Computed values

With DD-PBE0 on HSE06 geometries, we obtain for a Ga_Si-Cu_i pair in α-quartz silica (#154) (charge +1, spin 1/2, about C1 symmetry, nucleus: O with 2 Si at 1.68 Å and 1 Cu at 1.93 Å, 1.93 Å from the atom with the most spin) an isotropic ¹⁷O hyperfine coupling a of -24.5 MHz, an axial ¹⁷O hyperfine coupling b (A∥ = a + 2b) of -5.66 MHz, a quadrupole coupling eQVzz/h of ¹⁷O of 5.10 MHz and a net spin on the atom (in its Voronoi cell) of 0.025 electrons.
With PBEsol at r2SCAN's lattice, we obtain for an Y_Al-O_i pair in sapphire (alumina) (charge 0, C1 symmetry, local vibrational mode: the 2nd highest of 2, mainly a stretch of Al-O) (remark: its lab check passed, but had no case like this; may lie within the host's longitudinal optical band) a harmonic wavenumber of 889 cm-1.
With ωB97M-V//r2SCAN+rVV10, we obtain for the ligand transfer F* + SiHCl(CH3)2 → H* + SiFCl(CH3)2, which hands H to a top Zr atom (originally bonded to 5 F and 3 O) on fluorinated monoclinic ZrO2(-111) surface at a F coverage of 18.0 nm⁻² (1.33 nm² cell) (remark: not checked against measurements; the starting site has a lower form; the surface is metastable, as it has a lower form) an adsorption energy before reaction (negative if bound) of -0.66 eV, a reaction energy (from the separated reactants to the adsorbed products, before desorption) of 0.09 eV and a reaction energy (from the separated reactants to the separated products, in the surface's lowest form found) of 0.47 eV.
With r2SCAN, we obtain for a Ba_Hf-H_i pair in m-hafnium oxide (charge -3, on the O site with 3 Hf at 2.04 to 2.14 Å, atom: Hf with 7 O at 1.96 to 2.33 Å and 1 H at 2.03 Å, 2.0 Å from the defect) a Bader charge of Hf (ground state) of 2.56 e and a change in the Bader charge of Hf (from the perfect crystal) of -0.09 e.
Calculations on N substituting for O, with H added, near the a-SiO2/a-InGaZnO4 interface (6.3 Å into the amorphous InGaZnO4 from interface 2) with r2SCAN (remark: one site in one model; a metastable level in HSE06; the glass itself may hold the carrier; the passivant doesn't stay bonded at the defect; includes a wider rearrangement of the stack; an unsure charge correction; the same calculation in HSE06 missed its lab check) yield a transition level above valence band of amorphous InGaZnO4 (+6/+5) of 1.08 eV, a transition level above valence band of amorphous InGaZnO4 (+5/+4) of 1.00 eV, a transition level above valence band of amorphous InGaZnO4 (+4/+3) of 0.98 eV and a transition level above valence band of amorphous InGaZnO4 (+3/+2) of 0.93 eV.
With PBEsol ΔSCF on HSE06 geometries, we obtain for an Al atom (bonded to 1 H at 1.76 Å and 4 N at 1.93 to 2.00 Å; bonded to the added H; 0.9 Å into the Al0.25Ga0.75N from the interface at the N face (000-1) of GaN) at interstitial H (charge -1; 0.3 Å into the Al0.25Ga0.75N from the interface at the N face (000-1) of GaN) in a stack of pseudomorphic Al0.25Ga0.75N on GaN(0001) (remark: atoms' shifts narrowly missed their lab check; one small model of the interface; the alloy is an ordered stand-in; the frozen core made Al's shifts 12% off in test molecules) an initial-state part of the Al 2p shift (relative to the mean line inside the Al0.25Ga0.75N without the defect) of -0.53 eV and a final-state (screening) part of the Al 2p shift (relative to the mean line inside the Al0.25Ga0.75N without the defect) of -0.10 eV.
With rev-vdW-DF2, we obtain for PtI* + * → Pt* + I* on Pt(111), with * a surface site (remark: this method puts whole depositions too far uphill) a reaction energy (each species adsorbed separately) of 0.11 eV.
With r2SCAN, we obtain for an O atom (bonded to 1 In and 2 Ga; 2.89 Å from the defect) at an O vacancy (charge +2; the missing O was bonded to 1 In and 2 Ga; nearest metals Ga at 2.0 Å, In at 2.1 Å, In at 2.8 Å, Ga at 3.0 Å and Ga at 3.1 Å) in amorphous InGaZnO4 generated with a cooling rate of 270 K/ps (remark: such values missed their lab check; a learned potential made the glass) a quadrupole coupling C_Q of ¹⁷O of 4.84 MHz and a field-gradient asymmetry η of 0.73.
With r2SCAN, we obtain for Si on Hf's site near the interface of monoclinic HfO2(001) on amorphous SiO2 (0.4 Å into the monoclinic HfO2 from interface 2, at a site bonded to 7 O, Fermi level at the VBM of monoclinic HfO2, against Si and hcp Hf) (remark: one site in one model; includes a wider rearrangement of the stack; not converged with the cell's size; not checked against measurements) a formation energy (charge -2) of 11.98 eV.
With PBEsol on rescaled r2SCAN geometries, we obtain for P_i in Ru2Al3 (#139) (under 1 bar of P2, if no compound forms) (remark: not checked against measurements) a log10 of the solubility in P atoms per host atom (100 °C) of -21.5, a log10 of the solubility in P atoms per host atom (400 °C) of -14.4 and a log10 of the solubility in P atoms per host atom (800 °C) of -11.0.
With rev-vdW-DF2, we obtain for the reaction Mo(CH2CHCH2)Cp(CO)2* → Mo(cyclo[CCHCHCHCH])(CH2CHCH2)(CO)2* + H* on Mo(321) precovered with 1.8 (Cp) per nm² (1.67 nm² cell) (remark: this method missed its lab check on clean surfaces' barriers; an adsorbate's ring lies on the surface, and has nearly left its metal; it may split as it lands) an activation barrier from the adsorbed reactant of 0.96 eV.
With HSE06 on r2SCAN+rVV10 geometries, we obtain for Mg/W co-doped zinc-blende AlN (6.25% Mg and 2.08% W, as fractions of cation sites) (stress-free, one quasi-random Al44Mg3WN48 cell) (remark: this method missed its lab check) a computed band gap (counting any defect levels) of 3.19 eV.
With LAK on r2SCAN geometries, we obtain for an O atom (bonded to 2 Ga and 1 Zn; 3.91 Å from the defect) at interstitial H (charge +1; as a hydroxyl; nearest metals Zn at 2.3 Å, Ga at 2.4 Å, Zn at 2.8 Å, Ga at 3.0 Å and Ga at 3.1 Å) in amorphous Ga-Zn oxide (Ga:Zn = 2:1) (remark: such values missed their lab check; a learned potential made the glass) a quadrupole coupling C_Q of ¹⁷O of 4.97 MHz.
With PBEsol ΔSCF on r2SCAN+rVV10 geometries, we obtain for an N atom (in N2, which has no bond to the surface; bonded to N; one of 2 alike) of reacted N2O (split into N2 (with no bond to the surface) and O (on Al)) on clean Al(111) (coverage 0.91 per nm²) (remark: not checked against measurements; other products may be lower; a charge-transfer final state, so the main line may lie higher) a core-level N 1s binding-energy shift (relative to N bonded to N in gaseous N2O, after adding the adsorbate-free surface's work function) of -3.88 eV.
With r2SCAN, we obtain for bismuth diffusion by exchange with a vacancy in rhodium aluminide (#221) (on Rh's site, paired with a vacancy of Rh) (remark: not checked against measurements; an upper bound; activation energies built on it missed their lab check) a migration barrier (in all three dimensions) of 3.40 eV and a top of the highest hop in which the guest moves (above the lowest guest-vacancy pair) of 1.61 eV.
Calculations on an O atom (of a hydroxyl; neighbours Ga at 1.99 Å (which has 6 O), In at 2.21 Å (5 O), In at 2.51 Å (6 O); H at 0.982 Å; 0.98 Å from the defect) at interstitial H (charge +1; as a hydroxyl; nearest metals Ga at 2.4 Å, In at 2.6 Å, In at 2.7 Å, Zn at 2.8 Å and In at 3.0 Å) in a-In–Ga–Zn–O with cation ratio In:Ga:Zn = 3:1:1 with r2SCAN with a full core hole (remark: such values missed their lab check; a learned potential made the glass) yield a shift of the onset of the O K-edge absorption (relative to the same atom without the defect) of 1.93 eV and a shift of the centroid of the O K-edge absorption (relative to the same atom without the defect) of 0.79 eV.